| crystal | space group | functional | mean electron effective mass [m_e] |
|---|---|---|---|
| F<sub>6</sub>Fr<sub>2</sub>KRu | Fm-3m, No. 225 | DFT-r2SCAN | 16.00 |